Compound  System  Functional  Remark  ⁶⁹Ga A-tensor eigenvalue of least magnitude [MHz]  ⁶⁹Ga principal hyperfine coupling constant (second largest in magnitude) [MHz]  Principal value of A(⁶⁹Ga) with the greatest magnitude [MHz]
hexagonal GaN  B-vacancy pair (B_Ga–Va_Ga), charge 0, spin 3/2, about C1 symmetry, nucleus: Ga with 4 N at 1.93 to 1.99 Å, 1.99 Å from the atom with the most spin  HSE06  the isotropic part lacks core polarization  -31.4  -32.4  -33.5